When the (110) facet of MgIrCoAl in #216 (t_film = 8.4 Å) is calculated with DFT-HSE06 (remark: doubtful), the work function is 4.17 eV.
We ran optPBE-vdW on the (110) facet of Mo5Pt4 in #139 (t_film = 5.9 Å) and found that its work function is 4.65 eV.
We ran DFT-PBEsol on a (10-11) surface slab of PtAg (thickness ≈ 9 Å, indexed as {20-21} in the underlying hexagonal cell, Cu substituted for the outermost Ag) and found that its work function is 4.93 eV.
When the (100) facet of V5Ge in #65 (t_film = 10.3 Å) is calculated with r²SCAN+D3(BJ)-ATM+SOC, the work function is 4.91 eV.